Simulation summary

HSE06 ΔSCF gives an O atom (bonded to 2 Si at 1.63 to 1.64 Å with an angle of 149°; 1.6 Å from the defect's centre; 0.7 Å into the Si from the interface) at a Si dangling bond (backed by two Si and one O) (charge 0; spin moment 1 μB; 1.3 Å into the Si from the interface) in a stack of SiO2/Si(001) interface (remark: atoms' shifts narrowly missed their lab check; one small model of the interface; the mean of any spin-split line) a defect-induced shift in the O 1s binding energy of the same atom of -0.08 eV.